First-principles data

Ga$_3$AlBP$_5$ (#44), lattice parameters set to Ga$_3$AlBAs$_5$ values / HSE06 / computed lowest direct band-gap energy E$_{dir}$: 1.659 eV
MgSnSe$_2$ (#166), at 2 GPa / WC (remark: doubtful: the gap is so narrow that the bands may be crossed or inverted) / computed lowest direct band-gap energy E$_{dir}$: 0.144 eV
cesium hexafluoroaurate(V) (CsAuF$_6$) (#148), (10$\bar{1}$0)-plane biaxial strain: -3%, cell clamped out of plane / r2SCAN / computed lowest direct band-gap energy E$_{dir}$: 2.915 eV
SnO (Pmn21), +2.4% shear strain between [100] and [001] / DD-RSH-CAM / computed lowest direct band-gap energy E$_{dir}$: 3.033 eV; vs experiment: unstrained SnO (P4/nmm): smallest direct gap 2.27 eV